First-principles data

short-circuited capacitor of tetragonal P4mm PbZr0.5Ti0.5O3(001) with O-terminated IrO2(101) electrodes, 11 cation planes thick, ending in PbO, ordered alloy, rutile IrO2 strained to fit the film, single domain, at the interface that the polarization points toward by r2SCAN+rVV10 (remark: not checked against measurements; the electrode is strained by up to 5.9%; an interface reacted) => interfacial Pb–Ir contact density (Pb in the film, Ir in the electrode) 7.3 per nm², shortest distance from a film lead atom to an electrode iridium atom 2.74 Å, average Pb(film)–Ir(electrode) contact distance 3.08 Å